Crystal & Symmetry & Theory & Remark & Formation energy from the elements [eV atom⁻¹] \\
\hline
GaSbTa2O8 & P2 & HSE & - & -2.29 \\
Mo2AlRh & Pmm2 & vdW-DF2 & doubtful: it includes the strain energy of another functional's geometry & -0.09 \\
Mg4Rh3Ni & R-3m & HSE & - & -0.53 \\
YHfN & P-6m2 & SevenNet-l3i5 (machine-learned potential) & - & -1.00 \\
Sc3HfN4 & Cmmm & r²SCAN & - & -2.20 \\
Ti3N4 & C2/m & AM05 & doubtful: it includes the strain energy of another functional's geometry & -1.73 \\
ordered BaSe0.75Te0.25 & Pmmm & GGA-PBEsol & - & -1.99 \\
Fr2RbK3H6 & Cm & r²SCAN & - & -0.23 \\
CGe2Si5 & Pmm2 & optB88-vdW & - & 0.23 \\
GeSc2Te4 & R3m & optB88-vdW & - & -0.93 \\
Li2Mg2TlGaO6 & C2 & LAK & doubtful: it includes the strain energy of another functional's geometry & -2.12 \\
Ge13C & I-4m2 & LDA & - & 0.20 \\
LiCu2BiS4 & I-42m & PET-MAD-S 1.6 (machine-learned potential) & - & -0.50 \\
Ni2Ga2Sn & P-3m1 & HSE & - & -0.33 \\
Mg2Zr3In3 & C222 & vdW-DF2 & - & 0.01 \\
W3IrPt2 & P4/mmm & HSE & doubtful: it includes the strain energy of another functional's geometry & -0.25 \\